Task: estimate the optB88-vdW result for Mg2InSbN4 (space group Pmn2_1) (remark: doubtful: it includes the strain energy of another functional's geometry).
Answer: enthalpy of formation -0.5 eV per atom

Q: What does MS2 give for Cu2CdGeTe4 (space group I-42m) (remark: doubtful: it includes the strain energy of another functional's geometry)?
A: The enthalpy of formation is -0.1 eV per atom.

Q: What does PET-OMat-S (machine-learned potential) give for ordered Ta0.25Nb0.75Mo (space group Pmmm)?
A: The enthalpy of formation is -0.1 eV per atom.

Task: estimate the r²SCAN+rVV10 result for SrAl2O4 (space group P2_1/m).
Answer: enthalpy of formation -3.3 eV per atom
In experiments on SrAl2O4 (P21), the formation enthalpy is -554.98 kcal/mol (298 K).

Q: What does OFR2 give for SrRuZnH6 (space group R3m)?
A: The enthalpy of formation is -0.3 eV per atom.

Q: What does HSE06 hybrid DFT give for Ru2B3 (space group P6_3/mmc)?
A: The enthalpy of formation is -0.4 eV per atom.

Q: What does RPA@PBEsol give for CuAu-type MnRh (remark: doubtful: it includes the strain energy of another functional's geometry)?
A: The enthalpy of formation is -0.3 eV per atom.

Q: What does DFT (PBEsol) give for CuAsTe (space group Pmn2_1)?
A: The enthalpy of formation is 0.0 eV per atom.

Task: estimate the r2SCAN meta-GGA result for Ti2In (space group Cmcm).
Answer: enthalpy of formation -0.2 eV per atom

Q: What does WC give for MnAlGe (space group I4mm)?
A: The enthalpy of formation is -0.2 eV per atom.

Q: What does RPA@PBEsol give for NiCoS2 (space group P-4m2) (remark: not the ground state; doubtful: it includes the strain energy of another functional's geometry)?
A: The enthalpy of formation is -0.3 eV per atom.

Task: estimate the TM result for ordered RuGe0.2Si0.8 (space group P4/mmm) (remark: doubtful: it includes the strain energy of another functional's geometry).
Answer: enthalpy of formation -0.7 eV per atom

Q: What does DFT (PBEsol) give for HgZnC4N4S4 (space group I-4)?
A: The enthalpy of formation is 0.1 eV per atom.

Task: estimate the r²SCAN+SOC result for Nb3Ta4Mo (space group P4/mmm).
Answer: enthalpy of formation 0.0 eV per atom

Task: estimate the TPSS result for ZrPtPdZn (space group Imm2) (remark: doubtful: it includes the strain energy of another functional's geometry).
Answer: enthalpy of formation -0.8 eV per atom

Task: estimate the DFT (PBEsol) result for La2RhSe (space group P4/mmm).
Answer: enthalpy of formation -1.2 eV per atom

Q: What does DFT (PBEsol) give for HfCoGe2Si2 (space group R3m)?
A: The enthalpy of formation is -0.4 eV per atom.

Q: What does r2SCAN meta-GGA give for FrCdCl3 (space group Pm-3m)?
A: The enthalpy of formation is -1.8 eV per atom.

Task: estimate the r²SCAN+SOC result for Ag3Sc2InSe6 (space group C2/m).
Answer: enthalpy of formation -0.9 eV per atom

Q: What does RPA@r²SCAN give for ZrWS4 (space group P-6m2)?
A: The enthalpy of formation is -1.2 eV per atom.

Q: What does TPSS give for InAlO3 (space group P2_1/m) (remark: doubtful: it includes the strain energy of another functional's geometry)?
A: The enthalpy of formation is -2.3 eV per atom.

Task: estimate the WC result for ordered In0.875Al0.125 (space group P-6m2) (remark: doubtful: it includes the strain energy of another functional's geometry).
Answer: enthalpy of formation 0.1 eV per atom

Task: estimate the r2SCAN meta-GGA result for Pd3Cd2 (space group I4/mmm).
Answer: enthalpy of formation -0.4 eV per atom

Q: What does PET-OMat-S (machine-learned potential) give for TaTiSi (space group I4/mmm)?
A: The enthalpy of formation is -0.6 eV per atom.

Task: estimate the rSCAN result for ordered Ba0.5Ca0.5Te (space group R3m) (remark: doubtful: it includes the strain energy of another functional's geometry).
Answer: enthalpy of formation -1.9 eV per atom

Q: What does HSE06 hybrid DFT give for CdSb2 (space group P-3m1)?
A: The enthalpy of formation is 0.1 eV per atom.

Task: estimate the BEEF-vdW result for ZrTa2AlC2 (space group P6_3/mmc).
Answer: enthalpy of formation -0.7 eV per atom

Task: estimate the r2SCAN meta-GGA result for LaSeCl (space group F-43m).
Answer: enthalpy of formation -2.5 eV per atom

Task: estimate the SevenNet-0 (machine-learned potential) result for TiNbMo4 (space group F-43m).
Answer: enthalpy of formation -0.1 eV per atom

Task: estimate the rMS-RPBEl result for Sr2Cu2ZnO2Se2 (space group I4/mmm).
Answer: enthalpy of formation -1.3 eV per atom

Q: What does r2SCAN meta-GGA give for KAgC2 (space group P4/mmm)?
A: The enthalpy of formation is 0.3 eV per atom.

Q: What does SCAN give for Ba2Pb3SnS6 (space group C2) (remark: doubtful: it includes the strain energy of another functional's geometry)?
A: The enthalpy of formation is -1.2 eV per atom.